DFT results

pair of neutral Li and Ir atoms in vacuum, lowest state found, E(AB) − E(A) − E(B) by scalar-relativistic LDA (remark: not checked against measurements) → E_int at R = 0.4 Å 713.4 eV, E_int at R = 0.45 Å 508.9 eV, E_int at R = 0.5 Å 369.6 eV, E_int at R = 0.6 Å 204.3 eV
Cu self-diffusion along the Σ13 (320)[001] symmetric tilt grain boundary in fcc Cu by r²SCAN (remark: this method missed its lab check) → diffusion barrier of the Cu vacancy along [001] 0.46 eV, Cu self-interstitial migration energy along [001] 0.51 eV